Simulation summary

r²SCAN+rVV10 predicts that La4O [Pm-3m] has a mean atomic volume of 27.6 A^3/atom.